Calculated properties

Q: What does DFT (PBEsol) give for In2Al2As3Bi (Amm2) (remark: without LO-TO splitting)?
A: The highest zone-center phonon frequency is 334 cm-1.

Task: estimate the r²SCAN+D3(BJ) result for ZrS2 (R-3m) (+2% biaxial strain in the (0001) plane, other dimensions held).
Answer: mean distance to the nearest neighbour 2.580 Å, shortest distance from Zr to its first shell of neighbours 2.580 Å and longest distance from Zr to its first shell of neighbours 2.580 Å